When ordered Ba₀.₅Sr₀.₅TlI₃ (R3) (+4.5% uniaxial strain along [0001]) is calculated with DFT (PBEsol), the calculated E_g (direct) is 3.175 eV.
When C₃H₅N₉ (P1̄) (at 1.5 GPa) is calculated with rVV10, the calculated E_g (direct) is 3.029 eV.
We ran hybrid DFT (HSE06) on TaSn₂ScO₆ (Fm3̄m) and found that its calculated E_g (direct) is 2.792 eV and its median energy of optical transitions is 6.243 eV.
When Nb₂Mg₂O₇ (C2/m) is calculated with hybrid DFT (HSE06), the calculated E_g (direct) is 5.110 eV, the directionally averaged hole effective mass (harmonic mean) is 1.450 mₑ and the median energy of optical transitions is 9.705 eV.
When C₂₄H₁₂B₂N₄S₄ (P1̄) (at 1 GPa) is calculated with rVV10, the calculated E_g (direct) is 0.584 eV.
We ran DFT (PBEsol) on RbCdCl2Br (P4/mmm) (+2% uniaxial strain along [001], other dimensions held) and found that its calculated E_g (direct) is 1.897 eV.
When ordered Cs₀.₅Rb₀.₅CaAs (P4mm) is calculated with DD-r2SCANH, the calculated E_g (direct) is 2.758 eV.
When Sc2SnTe (I-42d) is calculated with hybrid DFT (HSE06), the calculated E_g (direct) is 0.864 eV and the directionally averaged hole effective mass (harmonic mean) is 0.819 mₑ.
When SnAg₂MgSe₄ (I4̄2m) is calculated with hybrid DFT (HSE06), the calculated E_g (direct) is 1.030 eV.
When ordered In₀.₇₅Al₀.₂₅P₀.₇₅As₀.₂₅ (P3m1) (-1.5% biaxial strain in the (0001) plane) is calculated with DD-r2SCANH, the calculated E_g (direct) is 1.490 eV.
We ran hybrid DFT (HSE06) on SnPb₅S₃Te₃ (P3m1) and found that its calculated E_g (direct) is 0.739 eV.
We ran HSE06+D3(BJ) on C₈H₇SbTe₂ (P2₁) (-1% biaxial strain in the (001) plane) and found that its calculated E_g (direct) is 1.147 eV.
When C₁₄H₁₀Al₂Cl₄O₄ (P1̄) is calculated with HSE06+D3(BJ), the calculated E_g (direct) is 4.228 eV.
We ran hybrid DFT (HSE06) on Ti₂N₂S (P3̄m1) (remark: doubtful) and found that its calculated E_g (direct) is 1.402 eV.
When a 2D sheet of PbFBr (on the lattice of PbFI) is calculated with DFT (PBEsol), the calculated E_g (direct) is 3.352 eV.
We ran DFT (r2SCAN) on AlIrNbLi (F4̄3m) and found that its calculated E_g (direct) is 1.104 eV.
We ran B1WC on RaAs₂O₆ (P3̄1m) (+2.4% uniaxial strain along [1-100], other dimensions held) and found that its calculated E_g (direct) is 4.964 eV.
We ran hybrid DFT (HSE06) on Pb₄ZnS₂Se₃ (I4̄m2) and found that its calculated E_g (direct) is 1.153 eV.
When Pb4Zn4Se2Te3S3 (Pm) is calculated with hybrid DFT (HSE06) (remark: doubtful: the cells may differ in a second way, such as a distortion that only some of them made, so their differences needn't come from the stated change), the calculated E_g (direct) is 1.097 eV.
When ordered Hf₀.₈Ti₀.₂S₀.₂Se₁.₈ (Cm) is calculated with optB88-vdW, the calculated E_g (direct) is 0.303 eV.
When Na2LiCoH6 (P-3m1) is calculated with hybrid DFT (HSE06), the calculated E_g (direct) is 4.287 eV.
We ran DFT (r2SCAN) on ordered GeTe₀.₅S₁.₅ (C2) (+1% uniaxial strain along [010], other dimensions held) and found that its calculated E_g (direct) is 2.057 eV.
When Ca2SnO4 (Fddd) (on the lattice of Sr2SnO4) is calculated with SG4, the calculated E_g (direct) is 2.220 eV. In the lab, unstrained Ca2SnO4 (Pbam) shows a band gap of 5.05 eV.
When C₂F₆Se (P2₁/m) is calculated with HSE06+D3(BJ), the calculated E_g (direct) is 4.087 eV.